First-principles data

Within r2SCAN+rVV10, amorphous 45.6HfO2·43.3ZrO2·11.1Al2O3 (remark: a learned potential made the glass; this method failed its lab check; its conductivities tend to be low) is found to have a Allen-Feldman thermal conductivity (100 K) of 0.418 W/(m K), a Allen-Feldman thermal conductivity (150 K) of 0.599 W/(m K), a Allen-Feldman thermal conductivity (200 K) of 0.738 W/(m K), a Allen-Feldman thermal conductivity (250 K) of 0.841 W/(m K), a Allen-Feldman thermal conductivity (400 K) of 1.01 W/(m K) and a Allen-Feldman thermal conductivity (500 K) of 1.06 W/(m K).

amorphous 64SiO2·36GeO2 was studied in r2SCAN+rVV10 (remark: a learned potential made the glass; this method failed its lab check; its conductivities tend to be low), where its Allen-Feldman thermal conductivity at 300 K equals 0.733 W/(m K) and its thermal diffusivity at 300 K equals 0.428 mm²/s.